compound  case  method  remark  soft-mode frequency along a [cm-1]  soft-mode frequency along b [cm-1]  soft-mode frequency along c [cm-1]  soft-mode share of the ionic permittivity along a  soft-mode share of the ionic permittivity along b  soft-mode share of the ionic permittivity along c
SrHfO3 (perovskite, 8 f.u.) with Er-for-Hf substitution (×2) and O vacancy (×1)  lowest arrangement found, stress-free, space group Pm, pseudocubic axes a ≤ b ≤ c  LDA  the same calculation in r2SCAN+rVV10 missed its lab check  65  221  221  0.14  0.09  0.15
perovskite CaTiO3 with 2 Na for Ca and 2 Nb for Ti in 8 formula units  one quasi-random cell, stress-free, space group P1, pseudocubic axes a ≤ b ≤ c  r2SCAN+rVV10  this method missed its lab check; the perovskite cell's tilts and polarity may come from its cation order; the cell is polar, so this may be a frozen ferroelectric's response; its force constants are noisier than usual  65  87  94  0.55  0.35  0.19
Ruddlesden-Popper Sr5Hf4O13  stress-free, space group Cmc21, the ideal Ruddlesden-Popper cell's axes a ≤ b  r2SCAN+rVV10  this method missed its lab check  131  131  145  0.13  0.13  0.13
perovskite SrTiO3 with 2 Na for Sr and 2 Ta for Ti in 8 formula units  one quasi-random cell, stress-free, space group Cm, pseudocubic axes a ≤ b ≤ c  LDA  the same calculation in r2SCAN+rVV10 missed its lab check; the cell is polar, so this may be a frozen ferroelectric's response; omits the quantum motion that keeps real SrTiO3 non-polar  87  83  83  0.21  0.16  0.16
Ba3Hf2O7 member of the Ruddlesden-Popper homologous series  (001) film at -2% biaxial strain, space group Ccce, the ideal Ruddlesden-Popper cell's axes a ≤ b  LDA  the same calculation in r2SCAN+rVV10 missed its lab check; r2SCAN+rVV10 missed a lab check of how strain shifts anatase's soft mode  120  120  141  0.14  0.14  0.20
perovskite BaTiO3 with 1 substitutional Y_Ti and 1 interstitial H in 8 formula units  lowest arrangement found, stress-free, space group P1, pseudocubic axes a ≤ b ≤ c  r2SCAN+rVV10  this method missed its lab check; the cell is polar, so this may be a frozen ferroelectric's response  224  145  157  0.18  0.13  0.27
Ruddlesden-Popper Sr5Ti4O13 supercell (2 f.u.) in which Ba replaces 1 of the Sr atoms  stress-free, space group P1, the ideal Ruddlesden-Popper cell's axes a ≤ b  PBEsol  the same calculation in r2SCAN+rVV10 missed its lab check; functionals disagree on whether it's polar; the cell is polar, so this may be a frozen ferroelectric's response  50  50  167  0.47  0.33  0.14
Gd-doped rutile TiO2 with 1 Gd replacing Ti and 1 interstitial H per 16 formula units  lowest arrangement found, stress-free, space group P1, the ideal rutile cell's axes a ≤ b  PBEsol  the same calculation in r2SCAN+rVV10 missed its lab check; the rutile cell can't hold a distortion that may lower it; the cell is polar, so this may be a frozen ferroelectric's response; undoped rutile TiO2 comes out much too soft  48  48  66  0.13  0.18  0.25
perovskite SrZrO3 with 1 substitutional Ga_Zr and 1 interstitial H in 8 formula units  lowest arrangement found, stress-free, space group P1, pseudocubic axes a ≤ b ≤ c  r2SCAN+rVV10  this method missed its lab check; the cell is polar, so this may be a frozen ferroelectric's response  236  202  209  0.15  0.08  0.14
perovskite modification of NaTaO3  (110) film at 0% biaxial strain, space group P-1, pseudocubic axes a ≤ b  LDA  the same calculation in r2SCAN+rVV10 missed its lab check; r2SCAN+rVV10 missed a lab check of how strain shifts anatase's soft mode; the soft mode is very sensitive to the pseudopotentials  97  111  97  0.30  0.79  0.54
perovskite CaTiO3 with 4 Na for Ca and 4 Ta for Ti in 8 formula units  one quasi-random cell, stress-free, space group P1, pseudocubic axes a ≤ b ≤ c  PBEsol  the same calculation in r2SCAN+rVV10 missed its lab check; the perovskite cell's tilts and polarity may come from its cation order; the cell is polar, so this may be a frozen ferroelectric's response  76  56  94  0.24  0.34  0.23
BaO in the rock-salt structure with Ca occupying 2 of the 16 Ba sites in the cell  one quasi-random cell, stress-free, space group Fmm2, pseudocubic axes a ≤ b ≤ c  PBEsol  the same calculation in r2SCAN+rVV10 missed its lab check; functionals disagree on whether it's polar; the cell is polar, so this may be a frozen ferroelectric's response  26  26  106  0.47  0.47  0.11
perovskite cell of 8 SrTiO3 units with co-substitution of 2 Sr by Bi and 2 Ti by Sc  one quasi-random cell, stress-free, space group Cc, pseudocubic axes a ≤ b ≤ c  r2SCAN+rVV10  this method missed its lab check; the cell is polar, so this may be a frozen ferroelectric's response; omits the quantum motion that keeps real SrTiO3 non-polar  38  279  279  0.26  0.12  0.12
perovskite BaTiO3 with 1 La for Ba and 1 K for Ba in 8 formula units  lowest arrangement found, stress-free, space group Cm, pseudocubic axes a ≤ b ≤ c  r2SCAN+rVV10  this method missed its lab check; the cell is polar, so this may be a frozen ferroelectric's response  166  166  83  0.13  0.13  0.15
SrO in the rock-salt structure with Be occupying 2 of the 16 Sr sites in the cell  one quasi-random cell, stress-free, space group P-1, pseudocubic axes a ≤ b ≤ c  r2SCAN+rVV10  this method missed its lab check  215  182  217  0.11  0.14  0.29
CaO in the rock-salt structure with Ba occupying 2 of the 16 Ca sites in the cell  one quasi-random cell, stress-free, space group Fmmm, pseudocubic axes a ≤ b ≤ c  PBEsol  the same calculation in r2SCAN+rVV10 missed its lab check  93  93  111  0.15  0.15  0.35